Calculated properties

Q: What does rev-vdW-DF2 give for the reaction MoH2Cp2* → MoH2(Cp)* + (Cp)* on Mo/N-terminated β-Mo2N(001) (remark: this method missed its lab check; it probably has a faster way to split)?
A: The forward activation barrier from the adsorbed reactant is 0.12 eV and the transition-state energy referenced to the vapor-phase reactant is -3.77 eV.

Q: What does RPBE//rev-vdW-DF2 give for surface decomposition of CH$_3$CH$_2$CH$_2$C* to CH$_3$CH$_2$CHC* + H* on the Si termination of TiSi$_2$(111) in the C54 phase?
A: The forward activation barrier from the adsorbed reactant is 0.81 eV.

Q: What does RPBE//rev-vdW-DF2 give for the reaction CHNH* → CH* + NH* on Mo/Si-terminated tetragonal MoSi2(110)?
A: The forward activation barrier from the adsorbed reactant is 1.21 eV.

Q: What does RPBE//rev-vdW-DF2 give for CHCCHCHCO(a) → CCHCHCO(a) + CH(a) on the molybdenum (110) surface?
A: The forward activation barrier from the adsorbed reactant is 0.81 eV.

Q: What does optB88-vdW//rev-vdW-DF2 give for the elementary step NH* → H* + N* on the Si-terminated (011) facet of IrSi (indexed in the cell with b < a < c) (remark: the same calculation in rev-vdW-DF2 missed its lab check)?
A: The forward activation barrier from the adsorbed reactant is 1.54 eV.

Task: estimate the RPBE//rev-vdW-DF2 result for the reaction O2* → 2 O* on Ru(0001) precovered with 1.3 dmbd per nm² (1.59 nm² cell, dmbd: 2,3-dimethylbutadiene) (remark: an adsorbed state may be short-lived).
Answer: forward activation barrier from the adsorbed reactant 0.03 eV

Task: estimate the rev-vdW-DF2 result for the reaction Rh(PF3)* → Rh* + PF3* on Si-terminated MnP-type RhSi(011) (axes b < a < c) (remark: this method missed its lab check).
Answer: forward activation barrier from the adsorbed reactant 1.48 eV

Q: What does rev-vdW-DF2 give for the reaction Ir(CF3C(O)CC(CF3)O)* → Ir* + CF3C(O)CC(CF3)O* on Ir(211) (remark: this method missed its lab check; the barrier may be too low, as DFT didn't follow the whole path)?
A: The forward activation barrier from the adsorbed reactant is 0.95 eV.